Calculated properties

## triclinic Al2BaGeS6 (P1)
hybrid DFT (HSE06) results
net magnetization: 0.00 μB/atom

## orthorhombic Ba5MoO15Ti4 (Cmmm)
r²SCAN+U results
net magnetization: 0.00 μB/atom

## trigonal GaO3Sn (P-31m)
DFT (r2SCAN) results
net magnetization: 0.00 μB/atom

## trigonal AsBiHg (P3m1)
r²SCAN+rVV10 results
net magnetization: 0.00 μB/atom

## monoclinic lithium hexatitanate (Li2Ti6O13) (C2/m)
DFT (r2SCAN) results
net magnetization: 0.00 μB/atom

## Sr6Mg7H26 (C2/m)
DFT (r2SCAN) results
net magnetization: 0.00 μB/atom

## Sc3SbTe3 (Pmmm)
DFT (r2SCAN) results
net magnetization: 0.00 μB/atom

## Th2GeN2 (I4/mmm)
DFT (r2SCAN) results
remark: the magnetic order is undecided
net magnetization: 0.00 μB/atom

## AgGaTeS (Cc)
r²SCAN+rVV10 results
net magnetization: 0.00 μB/atom

## orthorhombic Ag3Sb (Pmmn)
DFT (r2SCAN) results
net magnetization: 0.00 μB/atom

## LaMoN3 (R3c)
hybrid DFT (HSE06) results
net magnetization: 0.00 μB/atom

## orthorhombic Cu4GaSn (Cmcm)
DFT (r2SCAN) results
net magnetization: 0.00 μB/atom